Simulation summary

HSE06+D3 run on monoclinic Hf3S2Se6Ti (space group C2/m, No. 12), nanosheet, 2 layers finished: mean distance to the nearest neighbour = 2.566 Å, height between the outermost atoms = 9.549 Å, mean spacing of the layers = 6.303 Å
DFT-PBEsol run on rhombohedral BaCuIrRh (11-20) (space group R3m, No. 160), 4.3 Å film finished: mean distance to the nearest neighbour = 2.573 Å, distance between the film's outermost nuclei = 2.441 Å, shortest distance between two atoms = 2.391 Å
hybrid DFT (HSE06) run on monoclinic AgInTe3Zn (010) (space group Cm, No. 8), 8.9 Å film finished: mean distance to the nearest neighbour = 2.677 Å, distance between the film's outermost nuclei = 7.453 Å, shortest distance between two atoms = 2.598 Å
DFT-PBEsol run on orthorhombic Co7Ti2 (001) (space group Fmmm, No. 69), 17.4 Å film finished: mean distance to the nearest neighbour = 2.336 Å, distance between the film's outermost nuclei = 15.57 Å, shortest distance between two atoms = 2.192 Å